crystal; symmetry; functional; frequency of the lowest Γ-point optical mode (negative values denote imaginary frequencies) [cm^-1]; orientation-averaged phonon thermal conductivity at 300 K [W m⁻¹ K⁻¹]; phonon thermal conductivity perpendicular to the c-axis at 300 K [W m⁻¹ K⁻¹]; c-axis κ_lat at 300 K [W m⁻¹ K⁻¹]; Tr(κL)/3 at 300 K with zero isotopic mass variance [W m⁻¹ K⁻¹]
Sr₃Na₃P₂Sb; P6̄2m; PET-OMAD-S (machine-learned potential); 74.91; 1.504; 1.467; 1.577; 1.506